Task: estimate the DFT-LDA result for the (11-20) facet of Hg1 S3 Zn2 (R3m, #160) (t$_{film}$ = 7.8 Å) (remark: doubtful: it includes the strain energy of another functional's geometry).
Answer: γ$_{surf}$ 0.41 J/m^2

Q: What does CHGNet 0.3.0 (machine-learned potential) give for the (10-11) facet of Bi2 O6 U1 (P-3m1, #164) (t$_{film}$ = 9.5 Å)?
A: The γ$_{surf}$ is 0.27 J/m^2.

Task: estimate the PET-OMAD-S (machine-learned potential) result for Cu1 Nb2 Si2 (Immm, #71).
Answer: Hill shear modulus 92.48 GPa, Hill-averaged Young's modulus 235.8 GPa, Poisson's ratio from the Hill-averaged bulk and shear moduli 0.275, polycrystalline P-wave velocity 6.490 km/s, transverse elastic wave velocity in the polycrystal 3.618 km/s and Debye temperature from elastic wave velocities 493.4 K

Q: What does r2SCAN+rVV10 give for ordered AlSiTe$_{0.5}$Se$_{0.5}$ (P2/m, #10)?
A: The mean atomic volume is 25.4 Å³/atom.

Task: estimate the hybrid DFT (HSE06) result for the (001) surface of Mg4In4Sn (I4/mmm) (4.4 Å film).
Answer: calculated bandgap energy 0.00 eV

Q: What does PET-OMat-S (machine-learned potential) give for a neutral Sc-on-Zn antisite in Sc2NbZn (P4/mmm) (32-atom cell, from the pure elements)?
A: The E$_{form}$ is 1.72 eV.

Q: What does DFT (PBEsol) give for the (001) facet of Ag3 Au1 (Cmcm, #63) (t$_{film}$ = 9.4 Å)?
A: The calculated bandgap energy is 0.00 eV.

Q: What does rev-vdW-DF2 give for Sb substituting for Ge in Hf2Ge (I4/mcm) (1 in 8)?
A: The density of states within about 0.4 eV of the Fermi energy is 0.429 states/eV per atom.

Q: What does r2SCAN+D3(BJ) give for neutral interstitial Al (Al$_\text{i}$) in ordered In$_{0.8}$Al$_{0.2}$P$_{0.8}$Sb$_{0.2}$ (Cm, #8) (pure-element reservoirs, 30-atom supercell) (remark: doubtful: it includes the strain energy of another functional's geometry)?
A: The E$_{form}$ is 2.59 eV.

Q: What does DFT (r2SCAN) give for a neutral vacancy on the Tc sublattice (VTc) in Br4 Cs2 I2 Tc1 (I4/mmm, #139) (pure-element reservoirs, 36-atom supercell) (remark: doubtful: a missing or small moment may come from starting with too little spin, or none)?
A: The E$_{form}$ is 2.89 eV.

Q: What does DFT (PBEsol) give for Al substituting for Zn (site 2 of 3) in CaMg2Zn9 (C2/m) (1 in 27)?
A: The density of states within about 0.4 eV of the Fermi energy is 0.281 states/eV per atom.

Task: estimate the PET-MAD-S 1.6 (machine-learned potential) result for Al2 In1 P1 Sb2 (P3m1, #156).
Answer: formation energy per atom -0.26 eV atom⁻¹